Nb$_5$C$_2$(11$\bar{1}$) surface (space group C2/c) was studied in LDA, where its specific surface energy equals 2.9 J/m².
Within r²SCAN, Ba5In5O12 (space group P-1) (remark: with most of the surface rearranged) is found to have a degree of elongation of the equilibrium particle shape of 1.19, a degree of flatness of the equilibrium particle shape of 1.36, a percentage area of the main crystallographic form in the equilibrium habit of 32 %, a surface energy weighted by Wulff facet area fractions of 0.508 J/m², an energy of formation for a particle 5 nanometres in size of -2.149 eV atom⁻¹ and a Wadell sphericity of the Wulff polyhedron of 0.87.